Computed values

compound; case; theory; remark; molecular adsorption energy (negative if bound) [eV]
bare (100) face of TiN; "H2 adsorbed on a full inhibitor layer of iodoethane (bound by EtI → C2H5* + I*; 1.7 per nm²), 1.78 nm² of surface per supercell"; optB88-vdW//r²SCAN+rVV10; r2SCAN+rVV10 missed its lab check on layers' densities and losses; -0.24
clean c-TaN(100), distorted; acetic acid adsorbed, 1.54 nm² of surface per supercell; r²SCAN+rVV10; "not checked against measurements; a structure isn't fully relaxed; the ideal slab's distortion is peculiar to this cell"; -1.80
clean Ru(0001); "bis(ethylcyclopentadienyl)ruthenium adsorbed on a full inhibitor layer of hexanethiol (bound by HexSH → C6H13S* + ½ H2; 5.7 per nm²), less one molecule per cell,, 1.57 nm² of surface per supercell"; r²SCAN+rVV10; not checked against measurements; -0.65
bare W(110); "methoxo(methyl)bis(methylcyclopentadienyl)hafnium adsorbed on a full inhibitor layer of aniline (bound by aniline → C6H6N* + ½ H2; 2.7 per nm²), less one molecule per cell,, 1.48 nm² cell"; r²SCAN+rVV10; not checked against measurements; -1.23
methylated amorphous SiO2 (a model of SiOCH), with 2.8 Si-CH3 and 1.4 OH per nm², carrying the product of O-H* + Mo(PhEt)2 → O-Mo(PhEt)(PhEt·H)*; H2 adsorbed, 1.45 nm² of surface per supercell; rev-vdW-DF2//r²SCAN+rVV10; "not checked against measurements; one patch of a glass that a learned potential made; the precursor's own reaction is doubtful; the slab may have a lower form"; -0.08
clean Cu(111); "tricarbonyl(trimethylenemethane)ruthenium adsorbed on a full inhibitor layer of butyltrihydroxysilane (bound by Si(nBu)(OH)3 → SiC4H11O3* + ½ H2; 5.4 per nm²), less one molecule per cell,, 1.48 nm² of surface per supercell"; optB88-vdW//r²SCAN+rVV10; "not checked against measurements; the reference layer relaxed to a lower form"; -0.53
Si(100)-2×1:H, with a single H on every dimer atom; "H2O adsorbed on a full inhibitor layer of butylphosphonic acid (bound by BuPO3H2 + H* → PC4H10O3* + H2; 5.1 per nm²), 1.18 nm² of surface per supercell"; optB88-vdW//r²SCAN+rVV10; r2SCAN+rVV10 missed its lab check on layers' densities and losses; -0.42
HfO2(-111) (monoclinic, hydroxylated, terminal OH 2.3/nm², bridging OH 2.3/nm²); "HfCl4 adsorbed on a full inhibitor layer of (dimethylamino)trimethylsilane (bound by SiMe3(NMe2) + H* → SiC3H9* + C2H7N; 3.1 per nm²), 1.31 nm² of surface per supercell"; optB88-vdW//r²SCAN+rVV10; not checked against measurements; -0.43
amorphous WO3 with 4.1 OH per nm² (a model of tungsten's native oxide), carrying the product of Mo(C6H6)2 → Mo(C6H6)* + C6H6; H2 adsorbed, 1.46 nm² of surface per supercell; optB88-vdW//r²SCAN+rVV10; "not checked against measurements; one patch of a glass that a learned potential made; the precursor's own reaction is doubtful"; -0.13
amorphous Ta2O5 with 4.7 OH per nm², carrying the product of O-H* + Ru(dmpd)2 → O-Ru(dmpd)* + Hdmpd; H2 adsorbed, 1.27 nm² cell; r²SCAN+rVV10; "not checked against measurements; one patch of a glass that a learned potential made; the precursor's own reaction is doubtful; the reference surface relaxed to a lower form; the slab has a lower form"; -0.44
non-crystalline Al2O3 with an areal fluorine density of 7.2 atoms nm⁻²; "tetrakis(dimethylamido)hafnium adsorbed on a full inhibitor layer of aniline (bound by aniline → aniline*; 0.9 per nm²), 1.11 nm² of surface per supercell"; r²SCAN+rVV10; "not checked against measurements; one patch of a glass that a learned potential made; the slab has a lower form"; -1.61
model of the native oxide film on cobalt, wurtzite CoO(0001) with bridging OH at a surface density of 5.7 nm⁻²; "MoO2Cl2 adsorbed on a full inhibitor layer of acetylacetone (enol) (bound by Hacac + OH* → C5H7O2* + H2O; 2.8 per nm²), 1.40 nm² of surface per supercell"; HSE06-D3(BJ)//r²SCAN+rVV10; "not checked against measurements; includes a rearrangement of the surface"; -2.46
clean Pt(111); "tricarbonyl(trimethylenemethane)ruthenium adsorbed on a full inhibitor layer of acetic acid (bound by AcOH → C2H3O2* + ½ H2; 7.2 per nm²), 1.67 nm² of surface per supercell"; r²SCAN+rVV10; not checked against measurements; -0.38
rutile SnO2(110) with 4.7 nm⁻² terminal OH and 4.7 nm⁻² bridging OH; "tricarbonyl(trimethylenemethane)ruthenium adsorbed on a full inhibitor layer of (dimethylamino)trimethylsilane (bound by SiMe3(NMe2) + H* → SiC3H9* + C2H7N; 2.3 per nm²), 1.29 nm² of surface per supercell"; optB88-vdW//r²SCAN+rVV10; "not checked against measurements; sensitive to the slab's thickness"; -0.52
β-Si3N4(0001) covered with Cl (6.0 nm⁻²) and NH (6.0 nm⁻²); tetrakis(ethylmethylamido)hafnium adsorbed, 1.50 nm² of surface per supercell; optB88-vdW//r²SCAN+rVV10; not checked against measurements; -0.90
bare Si0.5Ge0.5(100) slab whose surface dimers are buckled with p(2×2) periodicity; Si3H8 adsorbed, 1.22 nm² of surface per supercell; optB88-vdW//r²SCAN+rVV10; "not checked against measurements; one random arrangement of the alloy"; -0.84